First-principles data

compound; system; functional; remark; e²Qq/h (⁵⁹Co) [MHz]; quadrupole asymmetry parameter
A-La₂O₃; Co-on-La substitution (Co_{La}), charge +3, spin 5/2, about Cs symmetry, nucleus: Co with 4 O at 1.79 to 1.83 Å, part of the defect and with the most spin; HSE06; "not checked against measurements; a lower, rearranged state exists"; 62.0; 0.02